When Ni6RhZn (No. 123) is calculated with r²SCAN, the average interband ε₂ between 800 and 2500 nm is 55.

When Lu3Ir2Ge3 (Cmcm) is calculated with r²SCAN, the average interband ε₂ between 800 and 2500 nm is 27.

When SrPtAg (No. 14) is calculated with r²SCAN, the average interband ε₂ between 800 and 2500 nm is 26.

We ran r²SCAN on RhPdGe2 (No. 26) and found that its average interband ε₂ between 800 and 2500 nm is 21.

When Hf5Rh2In4 (No. 55) is calculated with r²SCAN, the average interband ε₂ between 800 and 2500 nm is 40.

We ran r²SCAN on La2MgCu2 (No. 127) and found that its average interband ε₂ between 800 and 2500 nm is 44.

We ran r²SCAN on Ti3GaCN (No. 164) and found that its average interband ε₂ between 800 and 2500 nm is 37.

We ran r²SCAN on Ti3Nb3Pt2 (R32) and found that its average interband ε₂ between 800 and 2500 nm is 59.

When Ba2Pt6InGe (No. 12) is calculated with r²SCAN, the average interband ε₂ between 800 and 2500 nm is 27.

We ran r²SCAN on Ti2NiRu (No. 123) and found that its average interband ε₂ between 800 and 2500 nm is 39.

When Sr2MgPd3Sb4 (No. 115) is calculated with r²SCAN, the average interband ε₂ between 800 and 2500 nm is 25.

When Sc4AsSe4 (I4/m) is calculated with r²SCAN, the average interband ε₂ between 800 and 2500 nm is 2.3.

When USbSe (No. 129) is calculated with r²SCAN+rVV10, the average interband ε₂ between 800 and 2500 nm is 19.

We ran r²SCAN on RhPt (No. 166) and found that its average interband ε₂ between 800 and 2500 nm is 66.

We ran r²SCAN on NbCrCo (No. 74) and found that its average interband ε₂ between 800 and 2500 nm is 53.

We ran r²SCAN on LaNiIrGe2 (No. 129) and found that its average interband ε₂ between 800 and 2500 nm is 29.

We ran r²SCAN on Mg4Pt2AlSi (No. 187) and found that its average interband ε₂ between 800 and 2500 nm is 15.

We ran r²SCAN on Sc2TiSnN (No. 123) and found that its average interband ε₂ between 800 and 2500 nm is 29.

When YIr2PdB (P4/mmm) is calculated with r²SCAN, the average interband ε₂ between 800 and 2500 nm is 24.

We ran r²SCAN on Y4C2BiS (No. 187) and found that its average interband ε₂ between 800 and 2500 nm is 12.

When Y5Sc4Ir4 (No. 87) is calculated with r²SCAN, the average interband ε₂ between 800 and 2500 nm is 34.

When MnSe2 (No. 64) is calculated with r²SCAN+rVV10, the average interband ε₂ between 800 and 2500 nm is 16.

We ran r²SCAN on LaNi2Si2 (No. 139) and found that its average interband ε₂ between 800 and 2500 nm is 21.

We ran r²SCAN on Sc4AsSe3 (No. 139) and found that its average interband ε₂ between 800 and 2500 nm is 9.6.

When CoNi2Cu2 (No. 164) is calculated with r²SCAN, the average interband ε₂ between 800 and 2500 nm is 33.

When Mn4ZnC2P (No. 187) is calculated with r²SCAN, the average interband ε₂ between 800 and 2500 nm is 26.

We ran r²SCAN on Y8As4PSe3 (R-3m) and found that its average interband ε₂ between 800 and 2500 nm is 0.66.

When BaPtAuAl5 (No. 44) is calculated with r²SCAN, the average interband ε₂ between 800 and 2500 nm is 26.

When Rh6PtZn (No. 12) is calculated with r²SCAN, the average interband ε₂ between 800 and 2500 nm is 121.

We ran r²SCAN on Zr2MnFe3 (P63/mmc) and found that its average interband ε₂ between 800 and 2500 nm is 43.

We ran r²SCAN on InNb2S4 (No. 44) and found that its average interband ε₂ between 800 and 2500 nm is 4.7.

When Hf2Pd2Ga3 (No. 12) is calculated with r²SCAN, the average interband ε₂ between 800 and 2500 nm is 32.